DFT results

Sr4Mg3Ag (110) surface in P4/mmm, film 8.6 angstroms in thickness; DFT (PBEsol); calculated electronic band gap: 0.00 eV
Ti3Ta2Ru4Co (110) surface in P4mm, film 6.4 angstroms in thickness; HSE06 hybrid DFT; calculated electronic band gap: 0.00 eV
MnCo2Al3 (110) surface in P4/mmm, film 6.0 angstroms in thickness; HSE12s; calculated electronic band gap: 0.00 eV
Cd2Mn3O8 in C2/m; HSE06 hybrid DFT (remark: not the ground state); calculated electronic band gap: 3.16 eV
La3IrNi2Zn3 (10-10) surface in P-62m, film 18.5 angstroms in thickness; DFT (PBEsol); calculated electronic band gap: 0.00 eV
Si3C2Ge in Cm, (010) surface, 4.7 Å film; DFT (PBEsol); calculated electronic band gap: 0.00 eV
RuGaO4, (001) slab, ~8 Å thick ({101} of the parent tetragonal lattice); DFT (PBEsol); calculated electronic band gap: 0.00 eV
Fe3PtN in Pm-3m; DFT-LDA; calculated electronic band gap: 0.00 eV
InBiTe2 (11-20) surface in R3m, film 13.1 angstroms in thickness; HSE06 hybrid DFT; calculated electronic band gap: 1.06 eV
La2Pd6P in R-3m, (0001) surface, 5.7 Å film; optB88-vdW; calculated electronic band gap: 0.00 eV
ZnGeSbP in I212121; AM05 (remark: doubtful: the gap is so narrow that the bands may be crossed or inverted); calculated electronic band gap: 0.05 eV
Co3Pt4Ni in I4/mmm; AM05; calculated electronic band gap: 0.00 eV
Fe2Ir3Zn (110) surface in P4/mmm, film 3.8 angstroms in thickness; r2SCAN meta-GGA; calculated electronic band gap: 0.00 eV
Sc3CoAg2 in Cmmm; HSE06 hybrid DFT; calculated electronic band gap: 0.00 eV
Hf3C2 in C2/m; SCAN+rVV10; calculated electronic band gap: 0.00 eV
NaAcPb2S4 in I4/mmm; HSE06 hybrid DFT; calculated electronic band gap: 1.42 eV
CuBi2S4 in C2/m; HSEsol; calculated electronic band gap: 0.00 eV
Ti4Ru5Ge (101) surface in P4/mmm, film 9.0 angstroms in thickness; HSE06 hybrid DFT; calculated electronic band gap: 0.00 eV
TaRu5Si4, (101) slab, thickness t ≈ 9 Å (ordered-cell indices), Mo substitution at the outermost Ru sites; r2SCAN meta-GGA; calculated electronic band gap: 0.00 eV
MgLaGa2Al in I-4m2, (100) surface, 4.3 Å film; DFT-LDA; calculated electronic band gap: 0.00 eV
TiRu5Si4 in P4/mmm, (101) surface, 5.8 Å film; HSE06 hybrid DFT; calculated electronic band gap: 0.00 eV
ZrTiSe4 in P2/m; LAK; calculated electronic band gap: 0.19 eV
SrLaIn, (10-10) slab, thickness t ≈ 10 Å; HSE06 hybrid DFT; calculated electronic band gap: 0.00 eV
Cu2SnBr6 in R-3, 2D slab, 2-layer slab; HSE06+D3; calculated electronic band gap: 1.71 eV